Q: What does DFT (r2SCAN) give for Ni_Sn in Zn2SnO4 [No. 91] (remark: this charge state isn't settled)?
A: The Bader charge of the Ni atom (defect charge +2) is 1.50 e.